* BaCa2Sb2 in P-3m1: WC average volume per atom 37.6 Å^3/atom
* ordered Al0.5In0.5Sc in Pmmm: MACE-MPA-0 (machine-learned potential) frequency of the lowest Γ-point optical mode (negative values denote imaginary frequencies) 117.0 1/cm
* Ta2Rh in I4/mcm: r²SCAN average volume per atom 17.0 Å^3/atom
* ordered In0.5Ga0.5BSb2 in Amm2: LDA formation energy 0.35 eV per atom
* HHgCl3 in P-1, at 1.5 GPa: rVV10 frequency of the lowest Γ-point optical mode (negative values denote imaginary frequencies) 22.38 1/cm
* Ni2In3Sn in Fmm2: PBEsol calculated band gap 0.00 eV
* Hf2RuRh in P4/mmm: r²SCAN basal-plane resistivity due to electron-phonon scattering at 300 K 20.93 μΩ·cm, phonon-limited electrical resistivity ρc at 300 K 19.39 μΩ·cm, λep 0.480, electron mean free path at 300 K 6.346 nm
* La3Fe6SiGe2 in C2/m: r²SCAN formation energy -0.20 eV per atom
* Sc2AsS in P63/mmc: HISS near-Fermi-level density of states (DOS, window half-width ≈ 0.2 eV) 0.379 states/eV per atom
* CaSbO2Cl in P21/m, ε_biax = -1% in the (001) plane: PET-MAD-S 1.6 (machine-learned potential) average volume per atom 18.9 Å^3/atom
* ordered W0.5Mo0.5O3 in R3m: AM05 frequency of the lowest Γ-point optical mode (negative values denote imaginary frequencies) 24.15 1/cm
* TiMo3Se2Te6 in P3m1, +2% uniaxial strain along [1-100], other dimensions held: rVV10 near-Fermi-level density of states (DOS, window half-width ≈ 0.4 eV) 0.322 states/eV per atom, strain energy 3.376 meV/atom, uniaxial tensile stress (negative in compression) 2.102 GPa
* YNi2Ga in R-3m: TPSS average volume per atom 16.3 Å^3/atom
* CrNi2Ag in P4/mmm: HSE06 average volume per atom 12.3 Å^3/atom
* Cs2CuAgPo2 in P-4m2: HSE06 (remark: doubtful: it includes the strain energy of another functional's geometry) energy relative to the composition-weighted average of CsAgPo and CsCuPo in their P4/nmm forms 14.11 meV/atom
* LaAuAlSi2 in I4mm: r²SCAN near-Fermi-level density of states (DOS, window half-width ≈ 0.2 eV) 0.244 states/eV per atom, Drude ħω_p (rms average over x, y and z) 5.063 eV, ħω_p,ab 5.798 eV, ħω_p,c 3.107 eV, direction-averaged ρλ 17.24 10⁻¹⁶ Ω m², resistivity–mean free path product in the basal plane 13.57 10⁻¹⁶ Ω m²